{"formula": "D022 tantalum trialuminide", "sg": "I4/mmm", "case": "tetragonal D0_22-ordered, space group I4/mmm (No. 139)", "xc": "r2SCAN + Boltzmann transport", "remark": "this method missed its lab check", "phonon-limited electrical resistivity along a at 373 K [μΩ cm]": 29.0, "electrical resistivity due to phonon scattering at 373 K, current along c [μΩ cm]": 29.7, "ρph,avg at 373 K (average over directions) [μΩ cm]": 29.3}
{"formula": "amorphous indium gallium zinc oxide with an atomic ratio of In:Ga:Zn = 4:1:1", "case": "O atom (bonded to 2 In, 1 Ga and 1 Zn; 2.67 Å from the defect) at an O vacancy holding two H (charge +2; as one H on metal and a hydroxyl; the missing O was bonded to 2 In, 1 Ga and 1 Zn; nearest metals In at 1.6 Å, Ga at 2.4 Å, In at 2.5 Å, Zn at 2.8 Å and In at 3.7 Å)", "xc": "DFT-r2SCAN", "remark": "such values missed their lab check; a learned potential made the glass", "oxygen-17 quadrupolar coupling C_Q [MHz]": 2.72, "η (EFG)": 0.75}
{"formula": "bare Cu(111)", "case": "reaction Hf(NMe2)4 → Hf(NMe2)3* + NMe2* (Hf(NMe2)4 = tetrakis(dimethylamido)hafnium) at a full inhibitor layer of 1,3-dimethylimidazol-2-ylidene (bound by IMe → C5H7N2* + ½ H2; 3.4 per nm²), less one molecule per cell,, 1.48 nm² cell", "xc": "rev-vdW-DF2//r2SCAN+rVV10", "remark": "not checked against measurements; the inhibitors move aside, over an unknown barrier", "ETS relative to the separated reactants [eV]": 1.84, "Ea from the adsorbed state [eV]": 2.68, "ΔE_rxn (separated reactants → adsorbed products) [eV]": 1.60}
{"formula": "amorphous indium gallium zinc oxide with an atomic ratio of In:Ga:Zn = 2:1:1", "case": "O atom (bonded to 3 In and 1 Zn at 1.98 to 2.48 Å), quenched structure 3, no defects", "xc": "r2SCAN with semicore states", "remark": "such values missed their lab check; a learned potential made the glass; the sign means little, as η is near 1", "oxygen-17 quadrupolar coupling C_Q [MHz]": 0.97}
{"formula": "dissociation of adsorbed SiI2OH into SiIOH* and I* on Si-terminated Mo3Si(110)", "xc": "harmonic transition-state theory on rev-vdW-DF2", "remark": "this method missed its lab check on barriers", "log10 k_fwd (s⁻¹) at 200 °C": 10.6, "log10 k_fwd (s⁻¹) at 300 °C": 10.9, "log10 k_fwd (s⁻¹) at 400 °C": 11.1, "300 °C reverse rate constant per site at unit coverages, log10(k/s⁻¹)": 11.7}
{"formula": "the gas-phase dissociative electron attachment e⁻ + CF3CH2CF3 → CF3CHCF3 + H⁻", "case": "parent molecule: 1,1,1,3,3,3-hexafluoropropane", "xc": "r2SCAN-D4//ωB97X-D3(BJ)", "remark": "not checked against measurements", "thermochemical threshold at 0 K [eV]": 3.55}
{"formula": "tungsten", "sg": "Im-3m", "case": "random substitution of tungsten by phosphorus, 3.0 defects per 100 lattice sites, static lattice, directionally averaged", "xc": "r2SCAN + Kubo-Greenwood on PBEsol geometries", "remark": "not checked against measurements; spin-orbit coupling, which is left out, would probably raise it", "residual electrical resistivity [μΩ cm]": 31.9, "concentration-normalised residual resistivity of the defects [μΩ cm per % of sites]": 11}
{"formula": "aqueous-phase deprotonation [Ga(C2H8N2)(H2O)4]³⁺ → [Ga(C2H8N2)(OH)(H2O)3]²⁺ + H⁺", "case": "ligand, in any protonation state: ethylenediamine", "xc": "ωB97M-V/SMD//B3LYP-D4 with 12 explicit outer waters", "remark": "this method missed its lab check; the method's mean absolute error on like measurements is 1.6 log units", "−log₁₀ Ka (T = 25 °C)": 4.6, "standard-state reaction Gibbs free energy (25 °C) [kJ/mol]": 26.3}
{"formula": "the bcc Mo(110) / 6 atomic planes of rock-salt TiN(001) / bcc Mo(110) junction", "case": "listed from the bottom up, matched at 7:5:7 surface cells, strained by up to 2.6%, each crystal's close-packed rows turned from the last one's by 9° then 9°", "xc": "PBEsol + Landauer transport", "remark": "the same calculation in r2SCAN missed its lab check on sharp joins of pure metals; an idealized interface", "specific resistance [fΩ m²]": 1.45, "mean electron reflection probability [%]": 64.4, "G/A (Landauer) [×10¹⁵ S/m²]": 0.4445}
{"formula": "H–Si(111) (one Si–H bond per surface Si)", "case": "band of the antisymmetric C-H stretch of CH3 bonded to C (6 modes per cell) at the reacting site after the step Si-H* + Hf(NEtMe)4 → Si-Hf(NEtMe)3* + HNEtMe, cell area 1.2 nm²", "xc": "r2SCAN+rVV10", "remark": "not checked against measurements; this method's intensities are noisy on Si and Ge, and weak ones by twofold or more; the product may have lower forms", "infrared intensity per cell for polarization perpendicular to the surface [km/mol]": 39}
{"formula": "amorphous SiO2 with 4.1 OH per nm²", "case": "tricarbonyl(trimethylenemethane)ruthenium adsorbed on a full inhibitor layer of trimethoxy(propyl)silane (bound by Si(nPr)(OMe)3 + H* → SiC5H13O2* + CH4O; 2.8 per nm²), less one molecule per cell,, 1.45 nm² cell, gas at 10 Pa", "xc": "transition-state theory on r2SCAN+rVV10", "remark": "not checked against measurements; one patch of a glass that a learned potential made; the slab has a lower form; with estimated vibrations", "log10(equilibrium coverage) of the molecularly adsorbed species at 250 °C, as a fraction of sites and with reactions neglected": -6.4}
{"formula": "reaction Ti(N(CH3)2)2(NH2)Cl2* → Ti(N(CH3)2)2(HCl)(NH)Cl* on N/Ti-terminated TiN(100)", "xc": "rev-vdW-DF2", "remark": "this method puts whole depositions too far uphill", "energy change of the surface reaction, each species adsorbed on its own [eV]": 1.40}
{"formula": "hafnium oxide", "sg": "Pca21", "case": "oxygen monovacancy, ground-state configuration in each charge state", "xc": "DFT-HSE06", "remark": "the supercell may bias an open shell's anisotropy; its two charges lie on unlike sites or axes; a charge isn't stable at this strain; not checked against measurements", "(+1/0) charge transition level above the VBM at +2% biaxial strain in the (001) plane [eV]": 3.842}
{"formula": "CH2C(C)C(CHC)CHCHCC adsorbed on the Ru (10-11) facet", "xc": "RPBE//rev-vdW-DF2", "remark": "the same calculation in rev-vdW-DF2 missed its lab check", "ΔE_form (ref. CH4(g) and H2(g)) [eV]": 12.52}
{"formula": "bare (110)-oriented molybdenum surface", "case": "surface Mo atom (bonded to 10 Mo, and to O of the adsorbate; level with the adsorbate-free surface's top heavy atom; one of 2 alike) beside intact adsorbed AlMe2(OiPr), coverage 0.89 × 10¹⁴ cm⁻²", "xc": "PBEsol ΔSCF on r2SCAN+rVV10 geometries", "remark": "its lab check passed, but had no case like this; at best metastable, as a reacted form is lower", "Mo 3d5/2 core-electron binding energy (CEBE) from EF on a scale anchored to one measured line [eV]": 227.82, "molybdenum 3d5/2 core-electron binding energy shift (ΔCEBE) from the same level in the substrate [eV]": -0.08}
{"formula": "SiI⁺ + H + 2e⁻ channel in electron ionization of gaseous SiHI", "xc": "PBE0-D3(BJ)//ωB97X-D3(BJ)", "remark": "not checked against measurements", "thermochemical threshold at 0 K [eV]": 10.22}
{"formula": "gas-phase ion-pair formation e⁻ + ZrCpF2 → ZrCpF⁺ + F⁻ + e⁻", "xc": "PBE0-D3(BJ)//ωB97X-D3(BJ)", "remark": "not checked against measurements", "thermochemical threshold at 0 K [eV]": 9.38}
{"formula": "HfO2:Ba (Pca2₁, 3.12% cation-site substitution, 1.56% of O sites vacant for charge balance)", "case": "-3% biaxial strain relative to the polar phase's (111) plane, lowest-energy orientation for this phase, one Hf31BaO63 SQS cell", "xc": "DFT-PBEsol", "remark": "not checked against measurements", "relative energy with respect to the ferroelectric Pca2_1 film [meV per formula unit]": 0.0}
{"formula": "scandium trialuminide", "sg": "Pm-3m", "case": "N atoms randomly occupying interstitial sites, N_defects/N_sites = 5.8/100", "xc": "DFT-PBEsol", "N(EF) [states/(eV atom)]": 0.35}
{"formula": "Lu-doped wurtzite AlN with Lu on 8.33% of cation sites", "case": "single-domain (0001) epitaxial film, +2% biaxial strain, alloy modeled by one Al44Lu4N48 SQS", "xc": "DFT-PBEsol", "remark": "the same calculation in r2SCAN+rVV10 missed its lab check", "clamped-film piezoelectric coefficient d33,f along the film normal [pm/V]": 8.99}
{"formula": "a-InGaO (In:Ga = 3:1)", "case": "O atom (bonded to 4 In; 3.53 Å from the defect) at interstitial H (charge -1; as a hydroxyl; nearest metals In at 2.6 Å, Ga at 2.8 Å, Ga at 2.8 Å, In at 2.9 Å and Ga at 3.0 Å)", "xc": "DFT-r2SCAN", "remark": "such values missed their lab check; a learned potential made the glass; it may ionize in a larger cell; metals trap two of the electrons, and in HSE06 such forms are almost never as stable as charge +1", "oxygen-17 quadrupolar coupling C_Q [MHz]": -2.21, "η (EFG)": 0.04}
{"formula": "fluorinated wz-ZnO(10-10), 11.9 F nm⁻²", "case": "ligand transfer F* + GeCl4 → Cl* + GeFCl3, which hands Cl to a top Zn atom (originally bonded to 4 F and 1 O), 1.34 nm² surface cell", "xc": "ωB97M-V//r2SCAN+rVV10", "remark": "not checked against measurements; the surface is metastable, as it has a lower form", "E_ads before reaction (negative = bound) [eV]": -0.57, "E_rxn, isolated reactants to isolated products [eV]": -0.43, "energy of the adsorbed products relative to the separated reactants, before desorption [eV]": -0.94, "E_des of the gaseous product [eV]": 0.51}
{"formula": "Ir(211) with adsorbed cyclo-CCCH2CH2CH(O)CHCH2CH2", "xc": "rev-vdW-DF2", "remark": "this method missed its lab check", "formation energy relative to H2O(g), CH4(g) and H2(g) [eV]": 5.92}
{"formula": "Si4O5N2 on Si(001)", "case": "N atom (bonded to 4 Si at 1.79 to 2.02 Å; 5.9 Å from the defect's centre; 1.7 Å into the amorphous Si4O5N2 from the interface) at a Si vacancy (charge 0; 1.8 Å into the Si from the interface) in a stack", "xc": "r2SCAN ΔSCF on HSE06 geometries", "remark": "atoms' shifts narrowly missed their lab check; one small model of the interface; atoms move off their sites; not converged with the cell's size", "N 1s binding energy shift with respect to the same atom without the defect [eV]": 1.60}
{"formula": "aqueous-phase [RuF(OH)3(H2O)2]", "case": "octahedral coordination, spin triplet", "xc": "B3LYP-D4/C-PCM with no outer waters", "r(Ru–F) [Å]": 1.954, "d_min(Ru–OH) [Å]": 1.916, "longest Ru–O(hydroxide) bond length [Å]": 1.925, "r_min(Ru–O_water) [Å]": 2.143, "longest Ru–OH2 bond length [Å]": 2.169}
{"formula": "L12 ZrRh3", "sg": "Pm-3m", "xc": "TASK", "remark": "not checked against measurements", "ballistic conductance per unit area across the (001) plane [×10¹⁵ S/m²]": 0.994, "ballistic conductance per unit area across the (110) plane [×10¹⁵ S/m²]": 1.03, "ballistic conductance per unit area across the (111) plane [×10¹⁵ S/m²]": 1.06, "ballistic conductance per area, mean over all planes [×10¹⁵ S/m²]": 1.03}
{"formula": "amorphous InGaZnO4", "case": "O atom (bonded to 2 Ga and 1 Zn; 3.58 Å from the defect) at interstitial H (charge -1; as H on metal; nearest metals In at 1.7 Å, Ga at 1.9 Å, Ga at 2.9 Å, In at 3.4 Å and In at 3.5 Å)", "xc": "DFT-r2SCAN", "remark": "not checked against measurements; a learned potential made the glass; usually not the lowest form at this charge; without the cell's charged background, about 0.2 eV higher per unit of positive charge; with the core hole its sign may differ", "O 1s binding energy shift in the initial-state approximation, relative to the O mean in the pristine film [eV]": 0.24, "defect-induced initial-state shift in the O 1s binding energy of the same atom [eV]": -0.27}
{"formula": "gas-phase dissociation Si(OMe)⁺ → Si⁺ + OCH3", "xc": "ωB97M-V//ωB97X-D3(BJ)", "remark": "not checked against measurements", "fragmentation energy at 0 K [eV]": 6.41}
{"formula": "germanium", "case": "germanium vacancy next to an interstitial fluorine atom, at the measured lattice, charge +1, atom: Ge with 1 F at 1.84 Å and 3 Ge at 2.42 to 2.46 Å, 1.8 Å from the defect", "xc": "DFT-r2SCAN", "QTAIM atomic charge of Ge in the ground state [e]": 0.52, "defect-induced change in the Bader charge on germanium [e]": 0.52}
{"formula": "a-InZnO (In:Zn = 1:2)", "case": "In atom (bonded to 6 O at 2.12 to 2.33 Å), quenched structure 2, no defects", "xc": "HSE06 on r2SCAN geometries", "remark": "such values missed their lab check, which had only other elements; a learned potential made the glass", "quadrupole coupling constant C_Q of ¹¹⁵In [MHz]": -166}
{"formula": "V_O with 2 added F near the a-SiO2/a-InGaZnO4 interface", "case": "a-SiO2 side of interface 1, d = 0.3 Å", "xc": "HISS", "remark": "one site in one model; a nearby site is lower; a lower state of another sort isn't counted; not checked against measurements", "binding energy of 2 F relative to free atoms (positive = bound), in charge state +2 before and after [eV]": 5.00, "energy released on binding 2 free F atoms, for EF = E_VBM of amorphous InGaZnO4 [eV]": 5.00, "total binding energy with respect to 2 isolated F atoms (positive = stable), Fermi level at the middle of the a-InGaZnO4 band gap [eV]": 6.95}
{"formula": "In2 Pt1", "sg": "Fm-3m", "case": "(001) single crystal, transport along [110], fully diffuse surface scattering (p = 0)", "xc": "r2SCAN + a Boltzmann size-effect model", "remark": "not checked against measurements; its bulk resistivity comes from a calculation that missed its lab check", "line resistivity at 295 K (5 nm CD, aspect ratio 1) [μΩ cm]": 26.0, "line resistivity at 295 K (10 nm CD, aspect ratio 1) [μΩ cm]": 15.6, "line resistivity at 295 K (20 nm CD, aspect ratio 1) [μΩ cm]": 10.4}